orthorhombic NaLi2Se3S6 [Imm2] | PBEsol | calculated energy gap 0.00 eV
B20 cobalt monosilicide, +1.5% [111] uniaxial strain | HISS | calculated energy gap 0.00 eV
monoclinic Ba2SiF8 [C2/m] | DD-PBE0 | calculated energy gap 11.81 eV
orthorhombic HfNb2Mo3 [Cmmm], in the unit cell of TaNb2Mo3 | HSE06 | calculated energy gap 0.00 eV
Ta3W4Nb [Pmm2] | HSEsol | density of states N(E) averaged over approximately E_F ± 0.2 eV 0.709 states/eV per atom
tetragonal Ag4SnSb [P4mm] | LDA | density of states N(E) averaged over approximately E_F ± 0.4 eV 0.316 states/eV per atom
triclinic Ca4SnN4 [P-1] | PBEsol | electron effective mass m* 0.27 mₑ
hexagonal CaPdO3 [P6_322] | SevenNet-l3i5 (machine-learned potential) (remark: without LO-TO splitting) | highest phonon wavenumber at q = 0 (without LO–TO splitting) 540 1/cm
tetragonal copper(I) tetrabromoaluminate [I-4] | r2SCAN+D4 | one-third of the trace of the high-frequency dielectric tensor 3.425 | long-wavelength index of refraction (isotropic average) 1.851 | Δn (n_e − n_o) 0.044
cubic Cu6In2N [Fm-3m] | SOGGA | lowest zone-centre optic mode frequency (negative when imaginary) 56.38 1/cm
orthorhombic Ba4PCl5 [Immm] | r²SCAN | formation energy per atom -2.53 eV per atom
HgZn3S2Te2 [P3m1] | SevenNet-l3i5 (machine-learned potential) | formation energy per atom -0.41 eV per atom
BiSb3S4Br4 [P1] | HSE06+D3(BJ) | G_VRH 16.11 GPa | Hill-averaged Young's modulus 40.06 GPa | frequency of the highest optical mode at Γ in the computed cell 336.8 1/cm | mixing energy relative to SbSBr and BiSBr in the C2/m structure -3.261 meV atom⁻¹ | Hill-averaged Poisson ratio 0.243
trigonal MoPt2Au2 [P-3m1] | PBEsol | density of states N(E) averaged over approximately E_F ± 0.2 eV 0.866 states/eV per atom | G_VRH 49.31 GPa | Hill-averaged Young's modulus 137.7 GPa | single-crystal elastic constant C11 328.7 GPa | single-crystal elastic constant C12 233.6 GPa | single-crystal elastic constant C13 143.2 GPa
tetragonal ScRhPtSn [I-4m2] | r²SCAN | formation energy per atom -0.94 eV per atom
cubic Cs2RuBr6 [Fm-3m] | LDA | maximum spin magnetic moment on a single atom 1.393 Bohr magnetons
Mg2HgZnTe4 [R3m] | r²SCAN (remark: doubtful) | directionally averaged lattice thermal conductivity κ_L at 300 K 2.285 W m⁻¹ K⁻¹ | c-axis lattice thermal conductivity at 300 K 1.000 W m⁻¹ K⁻¹ | isotropic average of the lattice thermal conductivity tensor at 300 K in the absence of isotopic disorder 2.337 W m⁻¹ K⁻¹
tetragonal Mg2Cd3Te5 [I-4m2], +2.4% [100] uniaxial strain | PET-OMat-S (machine-learned potential) | E_strained − E_unstrained 2.359 meV atom⁻¹ | axial stress under uniaxial loading (tensile positive) 0.884 GPa
chalcopyrite zinc silicon arsenide | PBEsol | volume per atom 21.3 Å³/atom
cubic NaLaAuSb [F-43m] | PBEsol | formation energy per atom -0.71 eV per atom
orthorhombic HfPt2 [Cmcm] | MS-B86bl | density of states N(E) averaged over approximately E_F ± 0.2 eV 0.657 states/eV per atom
rhombohedral In3GaP3Sb [R3m], +1.5% [1-100] uniaxial strain | HSE06 | volume per atom 26.6 Å³/atom
tetragonal BaCaAg2Te2F2 [P4mm], in the unit cell of BaSrAg2Te2F2 | r²SCAN | calculated minimum direct band gap 1.709 eV
tetragonal ZrNbZn [I4mm] | PET-MAD-S 1.6 (machine-learned potential) | bulk modulus B 105 GPa